Computed values

Calculations on CoCu3 (R-3m) with DFT-PBEsol yield a formation energy of 0.08 eV per atom.